Calculated properties

With HSE06 on r2SCAN geometries, we obtain for a Ga atom (neighbours O at 1.85, 1.86, 1.89 and 1.92 Å; nearest metal Ga at 2.80 Å; 3.62 Å from the defect) at interstitial H (charge +1; as a hydroxyl; nearest metals Ga at 2.3 Å, Ga at 2.3 Å, Ga at 2.5 Å, Ga at 2.5 Å and Ga at 3.1 Å) in amorphous Ga2O3 (a-Ga2O3) (remark: such values missed their lab check; a learned potential made the glass) a ⁷¹Ga QCC (C_Q) of -23.0 MHz and an asymmetry η_Q of the quadrupole coupling tensor of 0.13.

With ωB97M-V//ωB97X-D3(BJ), we obtain for gaseous PCl2(hmds) (name: (bis(trimethylsilyl)amino)dichlorophosphine) a cation relaxation energy (E_relaxed − E_neutral geometry) of -0.89 eV.

Calculations on the complex formed by fluorine on the oxygen site and a beryllium vacancy in wurtzite beryllia (P63mc) (charge -1, atom: O with 3 Be at 1.54 to 1.55 Å, 1.8 Å from the defect) with PBEsol ΔSCF on r2SCAN geometries (remark: such values missed their lab check) yield a binding-energy shift of the O 1s photoemission peak from its position in the defect-free material of -2.16 eV.

With r2SCAN+rVV10, we obtain for one Kr atom in non-crystalline Sc2O3 (remark: not checked against measurements; a learned potential made the glass; in some cells a lower path may be missing, or counted from a lower form of the glass, or one of the path's saddles is unconfirmed, so the barrier may be too low) a 5-cell median of the bottleneck energy on the easiest permeation path through the glass, relative to the permeant in vacuum of 5.86 eV, a ZPE-corrected permeation barrier (highest point on the lowest-barrier path through the glass, relative to the free gas, median of 5 cells) of 5.89 eV, a median diffusion barrier over 5 cells (highest point on the lowest-barrier path through the glass, relative to the lowest-energy site) of 3.07 eV and a diffusion barrier including zero-point energy, from the lowest-energy site to the top of the easiest path through the glass (median over 5 cells) of 3.07 eV.